First-principles data

formula, case, method, remark, silicon 2p core-electron binding energy relative to its average inside the Si with the defect absent [eV]
SiO2 on Si(001), "Si atom (bonded to 1 F at 1.59 Å, 1 O at 1.62 Å and 2 Si at 2.32 to 2.33 Å; bonded to the added F; 1.3 Å into the Si from the interface) at a Si dangling bond (backed by two Si and one O) with added F (charge 0; 0.7 Å into the Si from the interface) in a stack", HSE06 ΔSCF, atoms' shifts narrowly missed their lab check; one small model of the interface; the frozen core made Si's shifts 12% too large in test molecules, 1.81